DFT results

LaPdGa2Si(100) in Imm2, No. 44, slab thickness = 8.4 Å by r2SCAN meta-GGA => near-Fermi-level density of states (DOS, window half-width ≈ 0.2 eV) 0.450 states/eV per atom
CaPdBN in P4/nmm, No. 129, Sr_{Ca}, site fraction 1/16 by SOGGA (remark: doubtful: it includes the strain energy of another functional's geometry) => energy of substitution 0.32 eV
ZrTiN in Pmmn, C substituting for N, 1 in 8 by DFT-LDA => near-Fermi-level density of states (DOS, window half-width ≈ 0.4 eV) 0.707 states/eV per atom
Mg2Y3Sc(101) in P4/mmm, No. 123, slab thickness = 10.4 Å by GGA-PBEsol => specific surface energy 1.11 J m⁻²